First-principles data

- monoclinic HfO₂, Auᵢ center, N↑ − N↓ equivalent to 0 μB at q = +1 and 1 μB at q = 0: HSE06 hybrid DFT (remark: one charge is never the lowest (negative U)) ΔQ in the one-dimensional configuration coordinate diagram (+1/0) 2.78 amu^½ Å, largest shift in atomic position between the relaxed +1 and 0 charge states 0.22 Å
- NCCN(a) → 2 CN(a) over Ru(101̄5): harmonic transition-state theory on r2SCAN+rVV10//rev-vdW-DF2 (remark: the same calculation in rev-vdW-DF2 missed its lab check on barriers) base-10 logarithm of the forward reaction rate constant in s⁻¹ at 200 °C 11.1, base-10 logarithm of the forward reaction rate constant in s⁻¹ at 300 °C 11.5, base-10 logarithm of the forward reaction rate constant in s⁻¹ at 400 °C 11.8, log10 k_b (s⁻¹ per site, unit coverages) at 300 °C -7.1
- zinc-blende InAs, Co_In center: HSE06 hybrid DFT (remark: this charge state isn't settled) nearest-neighbor Co-As distance (charge state -1) 2.46 Å, distance of the Co atom from the lattice site, charge -1 0.05 Å
- bare Rh(111) slab, C atom (in C8H10O2Ru; bonded to 3 H and C; one of 2 alike) of the adsorbed product of the step Ru(dmbd)(CO)3 → Ru(dmbd)(CO)2* + CO* (dmbd = 2,3-dimethylbutadiene), coverage = 1.01/nm2: r2SCAN on r2SCAN+rVV10 geometries (remark: the product may have lower forms) ground-state Bader charge of C -0.04 e, difference between the highest and lowest initial-state C 1s shifts of like atoms 0.22 eV
- amorphous-phase InGaZnO₄, In atom (with a share of the trapped electrons; neighbours O at 2.08, 2.12 and 2.30 Å; nearest metal Zn at 2.50 Å; 2.98 Å from the defect) at an O vacancy holding one H (charge -1; as H on metal; the missing O was bonded to 1 In and 3 Zn; nearest metals Zn at 1.7 Å, Zn at 1.9 Å, Zn at 2.6 Å, In at 3.1 Å and Ga at 3.3 Å): r2SCAN ΔSCF (remark: not checked against measurements; a learned potential made the glass; metals trap two of the electrons, and in HSE06 such forms are almost never as stable as charge +1; without the cell's charged background, about 0.2 eV higher per unit of positive charge) XPS chemical shift ΔE_b of the In 3d level relative to its mean in the defect-free film -0.13 eV
- diamond cubic Si (space group Fd3̄m, #227), Feᵢ center, charge +1, spin 3/2, about C3v symmetry, nucleus: Si with 4 Si at 2.35 to 2.36 Å, 4.56 Å from the atom with the most spin, mean of 3 alike: PBEsol on HSE06 geometries Voronoi atomic spin population ρ 0.009 electrons
- amorphous-phase In₂O₃, O atom (neighbours In at 2.06 Å (which has 4 O), In at 2.21 Å (4 O), In at 2.24 Å (5 O); 2.84 Å from the defect) at an O vacancy (charge 0; the missing O was bonded to 3 In; nearest metals In at 1.7 Å, In at 2.0 Å, In at 2.6 Å, In at 3.8 Å and In at 3.8 Å): r2SCAN with half a core hole (remark: such values missed their lab check; a learned potential made the glass; it may ionize in a larger cell) chemical shift of the O K absorption edge onset vs. the same atom with the defect absent -0.89 eV, O K-edge XAS spectral centroid relative to that of the same atom in the absence of the defect -0.17 eV
- the gas-phase dissociation CrO2Me2⁻ → CrO2Me⁻ + CH3: ωB97M-V//ωB97X-D3(BJ) (remark: not checked against measurements; unsure, as CCSD(T) disagrees; the double hybrid and the other functionals disagree) energy change on dissociation at 0 K 2.06 eV
- amorphous SiO₂ with 4.1 OH/nm², reaction C3H9OSi* + H* → C3H10OSi at a full inhibitor layer of (dimethylamino)trimethylsilane (bound by SiMe3(NMe2) + H* → SiC3H9* + C2H7N; 2.8 per nm²), in-plane cell area 1.45 nm²: transition-state theory on ωB97M-V//r2SCAN+rVV10 (remark: r2SCAN+rVV10 missed its lab check on layers' densities and losses; a lower path may exist; an unconfirmed saddle; one patch of a glass that a learned potential made; the slab has a lower form; with estimated vibrations) activation energy of the forward reaction from the local Arrhenius slope at 250 °C 1.56 eV, common logarithm of the forward-reaction rate coefficient in s⁻¹ at 250 °C -1.6, log10 of the backward rate constant (s⁻¹) at 250 °C 10.8
- monoclinic Ga₂O₃, C_O–Ti_Ga center, lowest-energy configuration for each charge state: r2SCAN meta-GGA (remark: not checked against measurements) relaxation volume in charge state +1 with the Fermi level at the valence band maximum 5.9 Å^3, ΔV_rel (q = +1, E_F = E_C) 13.1 Å^3, sensitivity of the defect formation energy to biaxial tensile strain in the (001) plane, charge state +1, electron chemical potential at the VBM -230 meV/%, formation energy change per unit tensile strain under [100] uniaxial stress, q = +1, E_F at the valence band maximum -101 meV/%
- amorphous In-Ga-Zn oxide (In:Ga:Zn = 5:1:6), O atom (neighbours In at 2.09 Å (which has 4 O), In at 2.15 Å (5 O), In at 2.21 Å (5 O), In at 2.44 Å (6 O); 1.77 Å from the defect) at an O vacancy (charge +2; the missing O was bonded to 4 In; nearest metals In at 1.7 Å, In at 2.1 Å, In at 2.3 Å, In at 2.5 Å and Zn at 3.2 Å): r2SCAN meta-GGA (remark: such values missed their lab check; a learned potential made the glass; includes a lasting rearrangement of the glass) NQCC C_Q for ¹⁷O -3.01 MHz, η_Q 0.82
- interstitial hydrogen near the interface between amorphous SiO₂ and the underlying amorphous InGaZnO₄, 1.9 Å deep in the amorphous InGaZnO₄ measured from interface #2, number of O bonds 1 for charge +1 e and 1 for charge -1 e: HSE06 hybrid DFT (remark: one site in one model; one charge is only metastable; the glass itself may hold the carrier; the H stays a proton, with its electrons on the stack's own atoms; this method missed its lab check; includes rebonding) ΔQ = (Σ m_i ΔR_i²)^½ between charge states +1 and -1 16.8 amu^½ Å